Calculated properties

We ran hybrid DFT (HSE06) on a defect pair of a F atom occupying an O lattice site and a N atom occupying an O lattice site in ferroelectric orthorhombic HfO2 (charge +1, spin 1/2, on the O site with 3 Hf at a mean 2.10 Å and the O site with 3 Hf at a mean 2.10 Å, about C1 symmetry, nucleus: O with 3 Hf at 2.03 to 2.15 Å, 2.81 Å from the atom with the most spin) (remark: the electron may be partly the host's own) and found that its ¹⁷O A-tensor eigenvalue of smallest magnitude is -5.35 MHz, its intermediate-magnitude principal value of the ¹⁷O hyperfine tensor is -5.44 MHz, its largest-magnitude principal value of the ¹⁷O hyperfine tensor is -17.2 MHz and its core-polarization contribution to the ¹⁷O isotropic hyperfine coupling constant is 3.00 MHz.

When a defect pair of a Ca atom occupying a Zr lattice site and a Si atom occupying a Zr lattice site in monoclinic ZrO2 (P21/c) (charge -1, spin 1/2, about C1 symmetry, nucleus: O with 1 Si at 1.69 Å, 1 Zr at 2.16 Å and 1 Ca at 2.61 Å, 2.13 Å from the atom with the most spin) is calculated with hybrid DFT (HSE06) (remark: this charge is never the stable one), the ¹⁷O A-tensor eigenvalue of smallest magnitude is -20.1 MHz, the intermediate-magnitude principal value of the ¹⁷O hyperfine tensor is -20.9 MHz, the largest-magnitude principal value of the ¹⁷O hyperfine tensor is -178 MHz and the core-polarization contribution to the ¹⁷O isotropic hyperfine coupling constant is 44.5 MHz.